DFT results

bismuth niobate (BiNbO<sub>4</sub>) (I4<sub>1</sub>/a), (1 0 1) slab, slab thickness = 9.6 Å by r2SCAN meta-GGA => surface energy σ 0.50 J/m²
ordered Ba<sub>2.5</sub>Ca<sub>0.5</sub>Mg<sub>2</sub> (P4/mmm), (1 0 1) slab, slab thickness = 16.7 Å by r2SCAN meta-GGA => surface energy σ 0.51 J/m²
CsNaZnS<sub>2</sub> (C2/c), (1 0 0) slab, slab thickness = 10.0 Å by r2SCAN meta-GGA => surface energy σ 0.54 J/m²
Ti<sub>2</sub>NbZn (I4/mmm), (1 0 0) slab, slab thickness = 5.9 Å by PET-MAD-S 1.6 (machine-learned potential) => surface energy σ 2.00 J/m²
LaRh<sub>2</sub>Si<sub>2</sub>N (I4/mmm), (1 0 0) slab, slab thickness = 8.0 Å by WC (remark: doubtful: it includes the strain energy of another functional's geometry) => surface energy σ 1.99 J/m²
face-centered cubic iridium, (3 1 1) slab, slab thickness = 3.5 Å by PET-MAD-S 1.6 (machine-learned potential) => surface energy σ 2.91 J/m²
Ga<sub>3</sub>Bi (P6<sub>3</sub>/mmc), (0001) slab, slab thickness = 4.6 Å by PET-OMat-S (machine-learned potential) => surface energy σ 0.28 J/m²
Ba<sub>2</sub>RuO<sub>2</sub>Se<sub>2</sub> (C2/m), (0 1 0) slab, slab thickness = 8.0 Å by SevenNet-0 (machine-learned potential) => surface energy σ 0.36 J/m²
Ba<sub>2</sub>ZnAl<sub>2</sub> (Immm), (0 1 0) slab, slab thickness = 10.3 Å by DFT (PBEsol) => surface energy σ 0.74 J/m²
TiPtPdAu (I-4m2), (100) surface, 3.9 Å film by DFT (PBEsol) => surface energy σ 2.05 J/m²
BaCaCdAs2 (Cmc21), (100) surface, 8.8 Å film by HSE06 hybrid DFT => surface energy σ 0.81 J/m²
β-lead(IV) oxide (P4<sub>2</sub>/mnm), (0 0 1) slab, slab thickness = 6.8 Å by DFT (PBEsol) => surface energy σ 1.19 J/m²
BaCo<sub>2</sub>B<sub>2</sub> (I4/mmm), (1 0 0) slab, slab thickness = 12.6 Å by MACE-MPA-0 (machine-learned potential) => surface energy σ 1.26 J/m²
VCr<sub>3</sub> (Cmcm), (0 1 0) slab, slab thickness = 8.0 Å by DFT (PBEsol) => surface energy σ 3.45 J/m²
MgVO3 (Cmcm), (110) surface, 4.7 Å film by r2SCAN meta-GGA => surface energy σ 1.29 J/m²
Pt<sub>2</sub>GaSi (P2<sub>1</sub>/m), (0 0 1) slab, slab thickness = 18.7 Å by r2SCAN+SOC => surface energy σ 1.38 J/m²